According to LDA, a cadmium substitutional on indium (site 2 of 4) in In₄Al₄P₃As₅ (space group Cm, #8) (1 in every 8 substituted) (remark: doubtful: it includes the strain energy of another functional's geometry) has a substitution energy of 0.77 eV.

At the r²SCAN level, an aluminum substitutional on nickel in LaRhNiP₂ (space group Cmme, #67) (1 in every 6 substituted) shows a substitution energy of 1.58 eV.

At the r²SCAN level, an iron substitutional on aluminum in TaCo₂Al (space group Fm-3m, #225) (1 in every 8 substituted) shows a substitution energy of 1.32 eV.

At the BEEF-vdW level, Hf substituting for Au in purple plague (AuAl2) (space group Fm-3m) (1 in 16) (remark: doubtful: it includes the strain energy of another functional's geometry) shows a substitution energy of 2.48 eV.

At the r²SCAN level, a zinc substitutional on copper (next to 4 Cu, 4 Mg and 4 Pd) in Mg₂Pd₃Cu₃ (space group Pmmm, #47) (1 in every 12 substituted) shows a substitution energy of -0.33 eV.

At the MS-PBEl level, a bismuth substitutional on sulfur in gallium(II) sulfide (space group R-3m, #166) (1 in every 26 substituted) (remark: doubtful: it includes the strain energy of another functional's geometry) shows a substitution energy of 2.74 eV.

At the r2SCAN+rVV10 level, a tin substitutional on aluminum (site 2 of 3) in Al₃P₂As (space group Cmc2₁, #36) (1 in every 36 substituted) shows a substitution energy of 2.32 eV.

According to HSE06, a silicon substitutional on gallium (14-fold site) in ScCoGa₃ (space group Pm-3m, #221) (1 in every 18 substituted) has a substitution energy of 0.14 eV.

At the r²SCAN level, a lead substitutional on gallium (site 1 of 3) in La₂Pd₃InGa₄ (space group C222, #21) (1 in every 12 substituted) (remark: doubtful: it includes the strain energy of another functional's geometry) shows a substitution energy of 0.82 eV.

According to vdW-DF3-opt1, a gold substitutional on palladium in YPdGe₂ (space group C2/m, #12) (1 in every 8 substituted) (remark: doubtful: it includes the strain energy of another functional's geometry) has a substitution energy of 0.91 eV.

At the MACE-MPA-0 (machine-learned potential) level, a tellurium substitutional on antimony in CaZnSbH (space group R-3m, #166) (1 in every 8 substituted) shows a substitution energy of -0.48 eV.

According to PBEsol, Cd substituting for Ca in Ca4GeP (space group P4/mmm) (1 in 16) has a substitution energy of 1.07 eV.

At the SevenNet-0 (machine-learned potential) level, a nickel substitutional on cobalt in Nb₂Cr₃Co (space group R-3m, #166) (1 in every 4 substituted) shows a substitution energy of 0.01 eV.

According to mBEEF, a lead substitutional on sodium in CsNa₂H₃ (space group Immm, #71) (1 in every 18 substituted) (remark: doubtful: it includes the strain energy of another functional's geometry) has a substitution energy of 2.57 eV.

At the N12 level, Si substituting for In in Pd5In2Ge (space group Pbam) (1 in 8) (remark: doubtful: it includes the strain energy of another functional's geometry) shows a substitution energy of -0.14 eV.

At the r2SCAN+rVV10 level, Ag substituting for Si in B20 CoSi (space group P213) (1 in 16) shows a substitution energy of 3.18 eV.

At the HSE06 level, a rhodium substitutional on magnesium in B8 magnesium telluride (1 in every 18 substituted) (remark: doubtful: it includes the strain energy of another functional's geometry) shows a substitution energy of 1.96 eV.

According to optB86b-vdW, a nickel substitutional on palladium in B2 PdAl (space group Pm-3m, #221) (1 in every 16 substituted) (remark: doubtful: it includes the strain energy of another functional's geometry) has a substitution energy of 0.55 eV.

According to r2SCAN+rVV10, a phosphorus substitutional on tellurium in Cu₂ZnSnSe₃Te (space group Cm, #8) (1 in every 4 substituted) (remark: doubtful: it includes the strain energy of another functional's geometry) has a substitution energy of 0.41 eV.

According to SOGGA, Cd substituting for Al (next to 10 Al and 3 Co) in Co2Al5 (space group P63/mmc) (1 in 20) has a substitution energy of 1.05 eV.

At the r²SCAN level, Pd substituting for Cu (site 3 of 3) in Y4CoCu3 (space group Pmm2) (1 in 12) shows a substitution energy of -1.40 eV.

According to r2SCAN+D3(BJ), a selenium substitutional on tellurium in LaYBiTe (space group R3m, #160) (1 in every 7 substituted) has a substitution energy of -0.64 eV.

At the HSE06 level, a titanium substitutional on scandium in ScNbAs (space group P4/nmm, #129) (1 in every 8 substituted) shows a substitution energy of 0.72 eV.

At the r²SCAN level, a selenium substitutional on phosphorus (9-fold site) in YbRh₆P₄ (space group P3, #143) (1 in every 12 substituted) shows a substitution energy of 2.12 eV.